Simulation summary

Compound	Space group	Functional	Result
cubic LaCoO3	Pm-3m	r²SCAN+U	avg. Bader charge (Co) 1.55 e; avg. Bader charge (O) -1.24 e
Sc$_2$SiAs	Cmcm, no. 63	DFT (r2SCAN)	avg. Bader charge (Sc) 1.57 e; avg. Bader charge (Si) -1.38 e; avg. Bader charge (As) -1.77 e
Nb$_2$RuSi$_2$	P4/mbm, no. 127	DFT (r2SCAN)	avg. Bader charge (Nb) 1.06 e; avg. Bader charge (Ru) -1.30 e; avg. Bader charge (Si) -0.41 e
HgPdS$_2$	C2/c, no. 15	r²SCAN+rVV10	avg. Bader charge (Hg) 0.53 e; avg. Bader charge (Pd) 0.34 e; avg. Bader charge (S) -0.44 e
TlPaI$_6$	C2/m, no. 12	r²SCAN+rVV10	avg. Bader charge (Tl) 0.63 e; avg. Bader charge (Pa) 2.13 e; avg. Bader charge (I) -0.46 e
La$_2$Pd$_2$Al$_3$	C2/m, no. 12	DFT (r2SCAN)	avg. Bader charge (La) 1.28 e; avg. Bader charge (Pd) -2.43 e; avg. Bader charge (Al) 0.76 e
NaLiPdF$_5$	C2/c, no. 15	DFT (r2SCAN)	avg. Bader charge (Na) 0.92 e; avg. Bader charge (Li) 0.91 e; avg. Bader charge (Pd) 1.62 e; avg. Bader charge (F) -0.69 e
Sr3Sc2(SeO3)6	R-3c	DFT (r2SCAN)	avg. Bader charge (Sr) 1.71 e; avg. Bader charge (Sc) 2.16 e; avg. Bader charge (Se) 2.05 e; avg. Bader charge (O) -1.21 e